formula	space group	system	method	remark	result	measured
tetragonal RbInS$_2$	I$\bar{4}$2d, No. 122	at 1.5 GPa	GGA-PBEsol	-	hole mass (harmonic mean over directions) 0.665 m_e	-
In4Te2SeS	P3m1	+1.5% biaxial strain in the (0001) plane	HSE06@PBE	-	calculated smallest direct gap 0.291 eV	-
CoCuSb6	Pmn21	+4.5% uniaxial strain along [010]	PBE+D3(BJ)	-	volume 23 Å³ per atom	-
tetragonal In$_2$AlAs$_3$	I$\bar{4}$m2, No. 119	-	GGA-PBE	-	elastic constant C44 37.28 GPa; Poisson's ratio (Hill average) 0.270; Vickers hardness (empirical estimate) 4.416 GPa; longitudinal speed of sound in a polycrystal 4.397 km/s; transverse speed of sound in a polycrystal 2.470 km/s; elastic Debye temperature 270.1 K	-
PbSnPBi	R3m	-	revPBE	-	volume 36 Å³ per atom	-
TaVN2	P-6m2	-	GGA-PBEsol	-	energy of formation -1.3 eV per atom	-
tetragonal RuSn$_2$	I4/mcm, No. 140	-	GGA-PBEsol	-	density of states within about 0.2 eV of the Fermi level 0.661 states/eV per atom	-
IrAl5	R-3c	on the lattice of CoAl5	GGA-PBE	-	density of states within about 0.4 eV of the Fermi level 0.422 states/eV per atom	-
rhombohedral Bi$_2$RuFeO$_6$	R3, No. 146	+0.8% uniaxial strain along [0001]	CHGNet 0.3.0 (machine-learned potential)	-	volume 13 Å³ per atom	-
orthorhombic CuAlTe$_2$	Amm2, No. 38	-	rev-vdW-DF2	-	volume 25 Å³ per atom	-
tetragonal TiAlCo$_6$	P4/mmm, No. 123	-	MACE-MPA-0 (machine-learned potential)	-	energy of formation -0.2 eV per atom	-
monoclinic Y$_2$ScGaN$_4$	Cm, No. 8	-	GGA-PBEsol	-	mean electron mass 0.30 electron masses	-
β-Si$_3$N$_4$	-	-0.75% uniaxial strain along [0001]	PBE+D3	-	calculated smallest direct gap 4.522 eV	unstrained Si3N4 (γ, spinel, Fd-3m): band gap = 5.05 eV
ScGaAl2O6	R3	-	MACE-MPA-0 (machine-learned potential)	-	elastic constant C44 95.60 GPa; Poisson's ratio (Hill average) 0.276; longitudinal speed of sound in a polycrystal 8.537 km/s; transverse speed of sound in a polycrystal 4.752 km/s; elastic Debye temperature 738.4 K	-
TaWC2	R-3m	+0.8% uniaxial strain along [1-100]	GGA-PBEsol	-	density of states within about 0.2 eV of the Fermi level 0.372 states/eV per atom; mean Fermi velocity 7.422 10⁵ m/s; energy relative to the unstrained cell 1.050 meV/atom; uniaxial stress, positive in tension 3.784 GPa	-
rhombohedral LuLaPCl	R3m, No. 160	-	GGA-PBE	doubtful: it includes the strain energy of another functional's geometry	energy of formation -1.6 eV per atom	-